Q: What does r2SCAN give for an In atom (bonded to 5 O; 3.55 Å from the defect) at interstitial H (charge -1; as H on metal; nearest metals Zn at 1.7 Å, In at 1.9 Å, Zn at 2.6 Å, Zn at 3.4 Å and Ga at 3.4 Å) in non-crystalline InGaZnO4 (remark: not checked against measurements; a learned potential made the glass; usually not the lowest form at this charge; without the cell's charged background, about 0.2 eV higher per unit of positive charge; with the core hole its sign may differ)?
A: The initial-state chemical shift of the In 1s binding energy from its mean in the defect-free film is 0.23 eV and the defect-induced initial-state shift in the In 1s binding energy of the same atom is 0.12 eV.